{"formula": "Li4CdP2", "sg": "Pmm2", "xc": "an optimally tuned hybrid (PBE-based)", "tuned fraction of short-range exact exchange [%]": 25.0, "quadratic spread of the Wannier function used to tune the functional [Å²]": 2.82}
{"formula": "K2PdBr3F", "sg": "Amm2", "xc": "an optimally tuned hybrid (PBE-based)", "tuned fraction of short-range exact exchange [%]": 42.1, "quadratic spread of the Wannier function used to tune the functional [Å²]": 1.69}
{"formula": "ZnGeN2", "sg": "Pmc21", "xc": "an optimally tuned hybrid (PBE-based)", "tuned fraction of short-range exact exchange [%]": 21.6, "quadratic spread of the Wannier function used to tune the functional [Å²]": 1.39}
{"formula": "Be2BrF3", "sg": "P21", "xc": "an optimally tuned hybrid (PBE-based)", "tuned fraction of short-range exact exchange [%]": 50.7, "quadratic spread of the Wannier function used to tune the functional [Å²]": 2.01}
{"formula": "Ga2Se3", "sg": "C2221", "xc": "an optimally tuned hybrid (PBE-based)", "tuned fraction of short-range exact exchange [%]": 32.6, "quadratic spread of the Wannier function used to tune the functional [Å²]": 2.31}
{"formula": "BaPb3Cl8", "sg": "Pm-3m", "xc": "an optimally tuned hybrid (PBE-based)", "tuned fraction of short-range exact exchange [%]": 37.7, "quadratic spread of the Wannier function used to tune the functional [Å²]": 2.58}
{"formula": "LaSnSbO6", "sg": "R3", "xc": "an optimally tuned hybrid (PBE-based)", "tuned fraction of short-range exact exchange [%]": 26.1, "quadratic spread of the Wannier function used to tune the functional [Å²]": 0.96}
{"formula": "CaBiO2Br", "sg": "Cmcm", "xc": "an optimally tuned hybrid (PBE-based)", "tuned fraction of short-range exact exchange [%]": 43.6, "quadratic spread of the Wannier function used to tune the functional [Å²]": 2.03}
{"formula": "GaB2F7", "sg": "P1", "xc": "an optimally tuned hybrid (PBE-based)", "tuned fraction of short-range exact exchange [%]": 61.6, "quadratic spread of the Wannier function used to tune the functional [Å²]": 3.52}
{"formula": "BaBeAlI7", "sg": "P1", "xc": "an optimally tuned hybrid (PBE-based)", "tuned fraction of short-range exact exchange [%]": 48.5, "quadratic spread of the Wannier function used to tune the functional [Å²]": 2.34}
{"formula": "delafossite CuInO2", "sg": "R-3m", "xc": "an optimally tuned hybrid (PBE-based)", "tuned fraction of short-range exact exchange [%]": 26.6, "quadratic spread of the Wannier function used to tune the functional [Å²]": 1.09}
{"formula": "NaSnBr3", "sg": "R3c", "xc": "an optimally tuned hybrid (PBE-based)", "tuned fraction of short-range exact exchange [%]": 43.6, "quadratic spread of the Wannier function used to tune the functional [Å²]": 2.13}